crystal  system  functional  remark  log10 of the forward rate constant in s⁻¹ (200 °C)  log10 of the forward rate constant in s⁻¹ (300 °C)  log10 of the forward rate constant in s⁻¹ (400 °C)
reaction MoHCp(CO)3* → MoHCp(CO)2* + CO* on Mo(110) precovered with 1.7 (Cp) per nm²  1.75 nm² surface supercell  harmonic transition-state theory on RPBE//rev-vdW-DF2  an adsorbed state may be short-lived; it may split as it lands; an earlier saddle may be higher; may be too fast, as any rise to the separated fragments isn't counted  11.9  12.1  12.2
SiHCl3* → SiHCl2* + Cl* on Si-terminated NbSi2(10-12) with 9.1 Cl nm⁻² preadsorbed  1.53 nm² surface supercell  harmonic transition-state theory on rev-vdW-DF2  this method missed its lab check on clean surfaces' barriers; the surface itself rearranges; the layer rearranges into a lower form than its reference; an adsorbed state may be short-lived; the layer has a lower arrangement that the search missed; counts from the reactant's rearranged layer; the top may be too high, as its layer is in a higher form than the reactant's; the search may have missed a lower arrangement of the layer; may include a further rebuilding of the surface  -11.6  -7.6  -4.8